amorphous InGaZnO4 quenched at 270 K/ps, O atom (of a hydroxyl; neighbours Ga at 1.87 Å (which has 4 O), In at 2.26 Å (6 O); H at 0.983 Å; 0.98 Å from the defect) at interstitial H (charge +1; as a hydroxyl; nearest metals Ga at 2.4 Å, Ga at 2.6 Å, In at 2.7 Å, In at 2.8 Å and Ga at 2.9 Å), 1 eV smearing, energy calibration from the experimental ZnO peak position / r2SCAN with a full core hole (remark: not checked against measurements; a learned potential made the glass) / O K-edge absorption cross section at the 1st of 2 peaks: 0.95 Mb / O K-edge XANES peak height (absolute cross section, 2nd of 2 peaks): 1.74 Mb